Simulation summary

r2SCAN gives CeAu4Si2 (Cmmm, no. 65) a bare intraband plasma frequency ħω_p of 5.08 eV, a lowest of the three principal unscreened plasma energies of 4.62 eV, a lowest plasmon energy ħω_pl of 13.33 eV, a plasmonic quality factor −ε1/ε2 at 633 nm of 0.17, a total solar absorptance of an opaque surface of 39 % and a luminous transmittance T_lum for a 10 nm thin film of 29 %. r2SCAN gives Cu8SnS8 (P-4m2, no. 115) a heat of formation of -0.3 eV/atom. r2SCAN gives CuSi (Pnma, no. 62) a L* of 83, a colour parameter a* of -2, a CIE 1976 b* coordinate of -3 and a CIELAB chroma of 3. r2SCAN gives CoNi3Pt12 (P4/mmm) a NN Ni–Pt separation of 2.72 Å, a NN Co–Pt separation of 2.73 Å and a shortest Pt–Pt distance of 2.73 Å. r2SCAN gives Y3Co2Zn4 (C2/m) a D(EF) of 0.49 per eV per atom. r2SCAN predicts that RbPd2H (Fd-3m, no. 227) has an energy above the ground-state hull of 0.0 meV per atom, an atomization energy per atom of 3.02 eV/atom and a volumetric mass density of 6.96 g cm⁻³. r2SCAN gives Cr2P3 (C2/m) a stiffness coefficient c44 of 82.5 GPa, a stiffness coefficient c55 of 87.6 GPa, a stiffness coefficient c66 of 109 GPa, a stiffness coefficient c15 of 33.9 GPa, a stiffness coefficient c25 of -18.7 GPa and a stiffness coefficient c35 of 6.3 GPa. r²SCAN+rVV10 predicts that Cs2NbI2Cl4 (I4/mmm) has a heat of formation of -1.7 eV/atom.